First-principles data

With RPBE on rescaled r²SCAN geometries, we obtain for the C-Cl pair (interstitial C and Cl on Cu's site) in cubic copper (Cu) (space group Fm-3m) (supercell, N_sites = 108) (remark: not checked against measurements) a binding energy of the lowest-energy configuration found (positive = attractive) of 0.183 eV.